formula; symmetry; case; functional; remark; result
monoclinic HfO2; -; vanadium replacing hafnium, charge 0, spin 1/2, about C1 symmetry, nucleus: O with 1 V at 2.08 Å and 3 Hf at 2.15 to 2.25 Å, 2.08 Å from the atom with the most spin; PBEsol on HSE06 geometries; -; "¹⁷O isotropic hyperfine coupling constant 2.66 MHz; A_dip(¹⁷O) (A∥ = A_iso + 2A_dip) 1.86 MHz; ¹⁷O quadrupolar coupling constant CQ -1.79 MHz; ∫(ρ↑ − ρ↓) dV over the atom's Voronoi cell -0.001 electrons"
MgO; -; boron replacing magnesium adjacent to scandium replacing magnesium, charge -1, spin 1/2, about Cs symmetry, nucleus: O with 5 Mg at 2.05 to 2.21 Å and 1 Sc at 2.13 Å, 2.96 Å from the atom with the most spin; r²SCAN on HSE06 geometries; in a test radical the isotropic part was over 25% off the all-electron value; "¹⁷O isotropic hyperfine coupling constant -18.2 MHz; A_dip(¹⁷O) (A∥ = A_iso + 2A_dip) -4.45 MHz"
α-Al2O3; #167; calcium replacing aluminum adjacent to germanium replacing aluminum, charge -1, spin 1/2, about C3 symmetry, nucleus: O with 2 Al at 1.82 to 1.84 Å, 1 Ge at 2.02 Å and 1 Ca at 2.29 Å, 2.02 Å from the atom with the most spin, mean of 3 alike; DD-PBE0 on HSE06 geometries; this charge is never the stable one; "¹⁷O isotropic hyperfine coupling constant -63.0 MHz; A_dip(¹⁷O) (A∥ = A_iso + 2A_dip) -10.5 MHz; ¹⁷O quadrupolar coupling constant CQ 3.98 MHz; ∫(ρ↑ − ρ↓) dV over the atom's Voronoi cell 0.062 electrons"
ordered Hf0.5Zr0.5O2; #7; fluorine replacing oxygen adjacent to gallium replacing hafnium, polar orthorhombic phase, Hf and Zr in alternate (001) planes, charge +1, spin 1/2, on the O site with 2 Hf and 1 Zr at a mean 2.11 Å, about C1 symmetry, nucleus: O with 1 Hf at 2.05 Å and 2 Zr at 2.05 to 2.17 Å, 2.76 Å from the atom with the most spin; PBEsol on HSE06 geometries; a lower, rearranged state exists; "¹⁷O isotropic hyperfine coupling constant -4.19 MHz; A_dip(¹⁷O) (A∥ = A_iso + 2A_dip) -7.63 MHz; ¹⁷O quadrupolar coupling constant CQ -1.56 MHz; ∫(ρ↑ − ρ↓) dV over the atom's Voronoi cell 0.047 electrons"
zircon-type HfSiO4; -; lanthanum replacing hafnium adjacent to a vacancy on the oxygen sublattice, charge 0, spin 1/2, about Cs symmetry, nucleus: O with 1 Si at 1.62 Å and 2 Hf at 2.13 to 2.29 Å, 1.62 Å from the atom with the most spin, mean of 2 alike; r²SCAN on HSE06 geometries; "this charge is never the stable one; in a test radical the isotropic part was over 25% off the all-electron value"; "¹⁷O isotropic hyperfine coupling constant -35.4 MHz; A_dip(¹⁷O) (A∥ = A_iso + 2A_dip) -10.4 MHz"
hexagonal La2O3; P-3m1; Hf on La's site next to interstitial O, charge +2, spin 1/2, about C1 symmetry, nucleus: O with 1 O at 1.44 Å, 1 Hf at 2.27 Å and 3 La at 2.46 to 3.14 Å, part of the defect, 4.08 Å from the atom with the most spin; HSE06; -; "¹⁷O isotropic hyperfine coupling constant -0.19 MHz; A_dip(¹⁷O) (A∥ = A_iso + 2A_dip) -0.64 MHz; ¹⁷O quadrupolar coupling constant CQ -17.7 MHz; ηQ 0.03; ∫(ρ↑ − ρ↓) dV over the atom's Voronoi cell 0.002 electrons; p-orbital spin population in the atom's PAW sphere 0.003 electrons"
cubic Y2O3; #206; fluorine replacing oxygen adjacent to a vacancy on the yttrium sublattice, charge -1, spin 1/2, on the Y site with 6 O at a mean 2.28 Å, about C1 symmetry, nucleus: O with 4 Y at 2.26 to 2.32 Å, 2.79 Å from the atom with the most spin; PBEsol on HSE06 geometries; this charge is never the stable one; "¹⁷O isotropic hyperfine coupling constant -4.99 MHz; A_dip(¹⁷O) (A∥ = A_iso + 2A_dip) -12.1 MHz; ¹⁷O quadrupolar coupling constant CQ -1.65 MHz; ∫(ρ↑ − ρ↓) dV over the atom's Voronoi cell 0.079 electrons"
β-Ga2O3; #12; hafnium replacing gallium adjacent to a native oxygen interstitial, charge 0, spin 1/2, on the Ga site with 6 O at a mean 2.00 Å, about C1 symmetry, nucleus: O with 1 Ga at 2.00 Å, 2 O at 2.05 to 2.20 Å and 1 Hf at 2.08 Å, part of the defect and with the most spin; PBEsol on HSE06 geometries; this charge is never the stable one; "¹⁷O isotropic hyperfine coupling constant -22.2 MHz; A_dip(¹⁷O) (A∥ = A_iso + 2A_dip) -89.0 MHz; ¹⁷O quadrupolar coupling constant CQ -6.47 MHz; ∫(ρ↑ − ρ↓) dV over the atom's Voronoi cell 0.534 electrons"
m-ZrO2; -; strontium replacing zirconium, charge -1, spin 1/2, about C1 symmetry, nucleus: O with 1 O at 2.09 Å and 4 Zr at 2.20 to 2.44 Å, 2.09 Å from the atom with the most spin; PBEsol on HSE06 geometries; this charge is never the stable one; "¹⁷O isotropic hyperfine coupling constant -58.2 MHz; A_dip(¹⁷O) (A∥ = A_iso + 2A_dip) -61.3 MHz; ¹⁷O quadrupolar coupling constant CQ -5.78 MHz; ∫(ρ↑ − ρ↓) dV over the atom's Voronoi cell 0.393 electrons"
argutite (GeO2); -; tungsten replacing germanium, charge +1, spin 1/2, about D2h symmetry, nucleus: O with 2 Ge at 1.89 to 1.94 Å and 1 W at 1.94 Å, 1.94 Å from the atom with the most spin, mean of 4 alike; DD-PBE0 on HSE06 geometries; -; "¹⁷O isotropic hyperfine coupling constant 4.42 MHz; A_dip(¹⁷O) (A∥ = A_iso + 2A_dip) -2.86 MHz; ¹⁷O quadrupolar coupling constant CQ 4.12 MHz; ∫(ρ↑ − ρ↓) dV over the atom's Voronoi cell 0.032 electrons"
ZnO; -; copper replacing zinc adjacent to nitrogen replacing oxygen, charge -1, spin 1/2, about C3v symmetry, nucleus: O with 4 Zn at 1.95 to 2.01 Å, 3.8 Å from the atom with the most spin, mean of 6 alike; r²SCAN on HSE06 geometries; in a test radical the isotropic part was over 25% off the all-electron value; "¹⁷O isotropic hyperfine coupling constant 1.44 MHz; A_dip(¹⁷O) (A∥ = A_iso + 2A_dip) -0.14 MHz"